* 2H-SiC [P63mc], started as wurtzite: DFT (PBE) energy relative to the P63mc structure 3.78 meV/atom